First-principles data

compound; symmetry; case; theory; result
α-gallium mononitride; -; gallium-site zinc, charge 0, spin 1/2, about Cs symmetry, nucleus: Ga with 4 N at 1.93 to 1.96 Å, 4.62 Å from the atom with the most spin, mean of 2 alike; DD-PBE0 on HSE06 geometries; "quadrupole coupling eQVzz/h of ⁶⁹Ga -7.33 MHz; net spin on the atom (in its Voronoi cell) 0.000 electrons"
indium gallium zinc oxide (InGaZnO4); P2/m; defect pair of oxygen-site nitrogen and zinc-site lithium, Ga and Zn ordered in rows, charge +3, spin 1/2, on the O site with 2 Ga and 2 Zn at a mean 1.99 Å, about C1 symmetry, nucleus: Ga with 5 O at 1.86 to 2.12 Å, 3.25 Å from the atom with the most spin; hybrid DFT (HSE06); "quadrupole coupling eQVzz/h of ⁶⁹Ga 41.8 MHz; field-gradient asymmetry η 0.40; net spin on the atom (in its Voronoi cell) 0.006 electrons; net s spin on the atom (in its PAW sphere) 0.002 electrons; net p spin on the atom (in its PAW sphere) 0.003 electrons; net d spin on the atom (in its PAW sphere) 0.001 electrons"
β-Ga2O3; C2/m; Fe on Ga's site, charge 0, spin 5/2, on the Ga site with 6 O at a mean 2.00 Å, about Cs symmetry, nucleus: Ga with 4 O at 1.83 to 1.86 Å, 3.3 Å from the atom with the most spin, mean of 2 alike; PBEsol on HSE06 geometries; "quadrupole coupling eQVzz/h of ⁶⁹Ga 14.1 MHz; net spin on the atom (in its Voronoi cell) 0.009 electrons"